Computed values

C1 Ce1 P1 Ru2 (Cmcm), ε_biax = +2.25% in the (001) plane by DFT-PBEsol => energy relative to the unstrained cell 15.43 meV/atom, mean in-plane stress, positive in tension 7.388 GPa
YAu2GaAl (P4/nmm), -0.8% biaxial strain in the (001) plane by DFT-r2SCAN (remark: doubtful) => energy relative to the unstrained cell 1.015 meV/atom
Al1 As1 Ga1 P1 (Pmm2), ε_biax = -2% in the (001) plane by PET-MAD-S 1.6 (machine-learned potential) => energy relative to the unstrained cell 6.517 meV/atom, mean in-plane stress, positive in tension -2.455 GPa
stannite Cu2CdSiTe4 (I-42m), -4.5% biaxial strain in the (100) plane, other dimensions held by MACE-MPA-0 (machine-learned potential) => energy relative to the unstrained cell 40.07 meV/atom, mean in-plane stress, positive in tension -5.462 GPa
Hf1 O6 Sc1 Ta1 (P3̄1c), ε_biax = -2.25% in the (0001) plane by DFT-PBEsol => energy relative to the unstrained cell 15.50 meV/atom, mean in-plane stress, positive in tension -9.171 GPa
Cu1 Hf4 Mn1 (P4/mmm), uniaxial strain ∥ [100]: +1% by PET-OMat-S (machine-learned potential) => energy relative to the unstrained cell 0.824 meV/atom, uniaxial stress, positive in tension 1.466 GPa
Ba3 Cu4 O8 Sr1 (Cm), ε_biax = +1% in the (010) plane by MACE-MPA-0 (machine-learned potential) => energy relative to the unstrained cell 1.642 meV/atom, mean in-plane stress, positive in tension 1.567 GPa
Cl2 Nb1 Se2, nanosheet, -2% in-plane uniaxial strain perpendicular to the shortest lattice vector by DFT-PBEsol => energy relative to the unstrained cell 2.283 meV/atom, uniaxial stress, positive in tension -1.043 N/m
Mg1 Se4 Sn2 Sr1 (Cmmm), ε_biax = -1.5% in the (100) plane by PET-OMAD-S (machine-learned potential) => energy relative to the unstrained cell 3.309 meV/atom, mean in-plane stress, positive in tension -1.425 GPa
Cu2 Mo1 Pt3 (P4/mmm), ε_biax = -0.5% in the (001) plane by PET-OMAD-S (machine-learned potential) => energy relative to the unstrained cell 0.523 meV/atom, mean in-plane stress, positive in tension -1.247 GPa
Au1 W3 (Pm3̄n), uniaxial strain ∥ [111]: +1.6% by DFT-r2SCAN => energy relative to the unstrained cell 1.181 meV/atom, uniaxial stress, positive in tension 1.812 GPa
Ag1 In1 S1 Te1 (I2₁2₁2₁), uniaxial strain ∥ [100]: +2% by PET-MAD-S 1.6+D3(BJ) (machine-learned potential) => energy relative to the unstrained cell 0.614 meV/atom, uniaxial stress, positive in tension 0.360 GPa
Ga2 Ir1 O6 (Pnnm), uniaxial strain ∥ [100]: +2% by MACE-MPA-0 (machine-learned potential) => energy relative to the unstrained cell 0.534 meV/atom, uniaxial stress, positive in tension 0.776 GPa
C5 N1 Nb6 (P3̄1m), ε_biax = -1.5% in the (0001) plane by PET-OMAD-S (machine-learned potential) => energy relative to the unstrained cell 9.389 meV/atom, mean in-plane stress, positive in tension -9.469 GPa
Ca3 Ge1 O1 (Imma), uniaxial strain ∥ [010]: +1.5% by DFT-r2SCAN => energy relative to the unstrained cell 1.710 meV/atom, uniaxial stress, positive in tension 1.729 GPa
SrBi2SnO6 (R3), -2.4% biaxial strain in the (10-10) plane, other dimensions held by PET-OMAD-S (machine-learned potential) => energy relative to the unstrained cell 10.98 meV/atom, mean in-plane stress, positive in tension -5.089 GPa
H2 I1 Li1 (P2₁/m), ε_biax = +1.5% in the (001) plane by rev-vdW-DF2 => energy relative to the unstrained cell 0.829 meV/atom, mean in-plane stress, positive in tension 0.427 GPa
Hg3S2Se (P63mc), +2% biaxial strain in the (0001) plane by MS0 => energy relative to the unstrained cell 5.848 meV/atom, mean in-plane stress, positive in tension 1.778 GPa
Ag1 Al1 In1 Sc1 (Pmmm), uniaxial strain ∥ [010]: -0.75% by MACE-MPA-0 (machine-learned potential) => energy relative to the unstrained cell 0.236 meV/atom, uniaxial stress, positive in tension -0.510 GPa
Al4 Co1 Fe1 Ir4 Ni2 Zr4 (I4̄2m), ε_biax = +4.5% in the (001) plane by SevenNet-l3i5 (machine-learned potential) => energy relative to the unstrained cell 1.884 meV/atom, mean in-plane stress, positive in tension 0.243 GPa
theta-tantalum(III) nitride (P6̄m2), ε_biax = -2.4% in the (101̄0) plane by MACE-MPA-0 (machine-learned potential) => energy relative to the unstrained cell 31.04 meV/atom, mean in-plane stress, positive in tension -20.08 GPa
CuZnO2 (P3m1), -2% uniaxial strain along [1-100] by PET-OMat-S (machine-learned potential) => energy relative to the unstrained cell 1.383 meV/atom, uniaxial stress, positive in tension -1.793 GPa
Cd2 O1 Te1 (I4̄2d), ε_biax = -0.75% in the (100) plane by PET-OMAD-S (machine-learned potential) => energy relative to the unstrained cell 0.409 meV/atom, mean in-plane stress, positive in tension -0.338 GPa
As2 Cd1 Fr2 Zn1 (P6̄m2), +1.5% biaxial strain in (0001), no Poisson relaxation by PET-MAD-S 1.6 (machine-learned potential) => energy relative to the unstrained cell 4.334 meV/atom, mean in-plane stress, positive in tension 1.289 GPa